Si0.5Ge0.5(100)-(2×1), with one F on each dimer atom, etch step (*Ge)GeF3 + F(g) → *Ge• + GeF4(g) (F• breaking the last Ge-Ge back bond; once the site has reacted with 2 F2), 1.22 nm² cell / RPBE//r²SCAN+rVV10 (remark: not checked against measurements; one random arrangement of the alloy; other bonds change too) / ΔE_rxn (separated reactants → separated products) -3.73 eV / energy of the adsorbed products relative to the separated reactants, before desorption -3.41 eV / product desorption energy -0.32 eV
PbZrO3 in Pbam, No. 55, point defect Mn_Zr, chemical potentials referenced to the elemental phases / DFT-HSE06 (remark: not converged with the cell's size; a hybrid suits this metal reservoir poorly; not checked against measurements) / defect formation energy of the +3 charge state for E_F at the valence band edge 4.89 eV
elementary step Si3H8* → SiH3SiH2SiH2* + H* on tetragonal MoSi2(112) (Si termination) with CO pre-adsorbed at 9.7 per nm², in-plane cell area 1.24 nm² / r²SCAN+rVV10//rev-vdW-DF2 (remark: the same calculation in rev-vdW-DF2 missed its lab check on clean surfaces' barriers; the layer has a lower arrangement that the search missed; the surface itself rearranges; counts from the reactant's rearranged layer; the top may be too high, as its layer is in a higher form than the reactant's; may include a further rebuilding of the surface; any barrier to entering the layer is left out; the top lies below the separated reactants or products) / TS energy vs. gas-phase reactant -0.03 eV
post-reaction complex for the gas-phase ligand metathesis TiBr4 + Ga(CH3)3 → Ti(CH3)Br3 + Ga(CH3)2Br, spin-zero state / ωB97X-D3(BJ) / Ti-Br internuclear distance for the bond broken in going from reactants to products 2.61 Å / Mayer bond order of the Ti–Br bond broken in the reaction 0.64 / Ga-C internuclear distance for the bond broken in going from reactants to products 4.36 Å / Mayer bond order of the Ga–C bond broken in the reaction 0.00 / r_Ti–C (bond formed during the reaction) 2.02 Å / Ti-C MBO (bond formed on reaction) 1.24
GaN(10-10) surface with each top-layer Ga capped by one NH2 and each top-layer N by one H, band of the antisymmetric N-H stretch of weakly hydrogen-bonded NH2 bonded to Ga (one mode per cell) at the reacting site after the step N-H* + HfCl4 → N-HfCl3* + HCl, in-plane cell area of 1.0 nm² / DFT-PBEsol (remark: not checked against measurements; the product may have lower forms) / IR intensity per cell with the field normal to the surface 0.0 km/mol
ordered Mg0.5Zn0.5O in Pmc21, No. 26, point defect Cu_i, chemically ordered alloy / DFT-r2SCAN (remark: the spin is unsure; a lower state may be missing) / number of unpaired electrons in the +2 charge state 1 / number of unpaired electrons in the +1 charge state 0.0 / m_loc(Cu), q = +2, PAW-sphere projection 0.59 μB
dried amorphous SiO2, with strained, exposed Si and 1.4 free OH per nm², C atom (in C2H6Al; bonded to 3 H and Al; one of 2 alike) of the adsorbed product of the step O-H* + AlMe3 → O-AlMe2* + CH4, coverage 0.69 per nm² / HSE06 ΔSCF on r²SCAN+rVV10 geometries (remark: not checked against measurements; one small patch, and a learned potential made the glass; the surface is metastable, as it has a lower form; the product may have lower forms) / C 1s core-level shift with respect to C bound to 3 H and Al in gaseous TMA -0.78 eV
gas-phase reaction Hf(CH3O)(OH)3 + H2O → Hf(OH)4 + CH3OH / r²SCAN-D4//ωB97X-D3(BJ) (remark: the same calculation in ωB97M-V missed its lab check on transition metals' reaction enthalpies) / ΔH_r(T = 298 K) 9.2 kJ/mol